DFT results

When AgRhGeS4 (Imma) is calculated with LDA (remark: doubtful: it includes the strain energy of another functional's geometry), the enthalpy of formation is -0.64 eV/atom.